With HSE06 on r2SCAN geometries, we obtain for an O atom (bonded to 2 In, 1 Ga and 1 Zn; 2.87 Å from the defect) at an O vacancy holding one H (charge +1; as H on metal; the missing O was bonded to 2 In and 1 Zn; nearest metals Zn at 1.8 Å, In at 2.1 Å, In at 2.1 Å, Ga at 3.3 Å and Zn at 3.5 Å) in amorphous InGaZnO$_4$ cooled from the melt at 3 K/ps (remark: such values missed their lab check; a learned potential made the glass) a quadrupole coupling C_Q of ¹⁷O of 2.92 MHz.